{"formula": "amorphous Ga-Zn oxide (Ga:Zn = 2:1)", "case": "Ga atom (bonded to 4 O at 1.81 to 1.94 Å), defect-free, quenched sample 6", "xc": "r²SCAN with semicore states", "remark": "such values missed their lab check; a learned potential made the glass", "quadrupole coupling C_Q of ⁷¹Ga [MHz]": 23.4}
{"formula": "amorphous form of Ga₂O₃", "case": "Ga atom (bonded to 5 O; 3.71 Å from the defect) at an O vacancy holding one H (charge +1; as H on metal; the missing O was bonded to 3 Ga; nearest metals Ga at 1.7 Å, Ga at 1.9 Å, Ga at 2.8 Å, Ga at 2.9 Å and Ga at 3.2 Å)", "xc": "LAK on r²SCAN geometries", "remark": "such values missed their lab check; a learned potential made the glass", "quadrupole coupling C_Q of ⁷¹Ga [MHz]": 18.0}
{"formula": "amorphous Ga-Zn mixed oxide with a molar Ga-to-Zn ratio of 5:1", "case": "Ga atom (bonded to 4 O; to 5 O without the defect; 2.43 Å from the defect) at an O vacancy (charge 0; the missing O was bonded to 2 Ga and 1 Zn; nearest metals Ga at 1.3 Å, Zn at 1.8 Å, Ga at 2.4 Å, Ga at 2.9 Å and Zn at 3.5 Å)", "xc": "LAK on r²SCAN geometries", "remark": "such values missed their lab check; a learned potential made the glass; the sign means little, as η is near 1", "quadrupole coupling C_Q of ⁷¹Ga [MHz]": -16.6}
{"formula": "amorphous In-Ga oxide (In:Ga = 1:5)", "case": "Ga atom (bonded to 4 O; 2.39 Å from the defect) at interstitial H (charge +1; as a hydroxyl; nearest metals Ga at 2.4 Å, Ga at 2.5 Å, Ga at 2.6 Å, Ga at 2.8 Å and Ga at 3.1 Å)", "xc": "r2SCAN", "remark": "such values missed their lab check; a learned potential made the glass; includes a lasting rearrangement of the glass", "quadrupole coupling C_Q of ⁷¹Ga [MHz]": -17.4, "field-gradient asymmetry η": 0.62}